Calculated properties

C3 Nb2 Ta1(100) surface [P4/nmm, tetragonal], film thickness 9.4 Å | HSE | calculated E_g 0.00 eV